GaAl2PBi2 (Imm2) by DFT-PBEsol → bulk modulus 52 GPa
Mg2GeO4 (P-3m1) by PET-OMat-S+D3(BJ) (machine-learned potential) → bulk modulus 114 GPa [measured: Mg2GeO4 (olivine, Pnma): bulk modulus 122.6 GPa (298 K)]
Li2AuZr (Pmm2) by PET-MAD-S 1.6 (machine-learned potential) (remark: doubtful: it relaxed to a cell whose proportions differ from the given one's by over 8%) → bulk modulus 45 GPa
Cu3Nb (I4/mmm) by PET-OMat-S (machine-learned potential) → bulk modulus 154 GPa
Pb4GeTe5 (I4/mmm) by MACE-MPA-0 (machine-learned potential) → bulk modulus 39 GPa
Sn2TlKBr6 (R3) by DFT-HSE06 → bulk modulus 5 GPa
SnIn2Te4S (P1) by DFT-PBEsol → bulk modulus 16 GPa
ZnRu3SiGe (I4/mmm) by DFT-HSE06 → bulk modulus 232 GPa
Cd2Pd (P-3m1) by DFT (LDA) → bulk modulus 108 GPa
AlInCu2Pt2Ti2 (P-4m2) by MACE-MPA-0 (machine-learned potential) → bulk modulus 154 GPa
Cd5S3Te2 (R3m) by PET-OMAD-S (machine-learned potential) → bulk modulus 49 GPa
AuAg2Rb3Cl6 (C2/m) by DFT-HSE06 → bulk modulus 9 GPa